DFT results

According to HSE, HfZrBr4 in Pmn21 has a calculated smallest direct gap of 1.07 eV.
According to GGA-PBE, YPdPb in F-43m has an E_f of -0.69 eV atom⁻¹.